At the HSE06 (relaxed in HSE06) level, the Cl_O defect in amorphous InGaZnO₄ with a low mass density of 5.24 g cm⁻³ (in place of an O atom that was bonded to two Zn (2.02, 2.04 Å) and two In (2.22, 2.23 Å)) (remark: a learned potential made the glass; not checked against measurements; one site in one model) shows a transition level below conduction band (+1/-1) of -0.55 eV.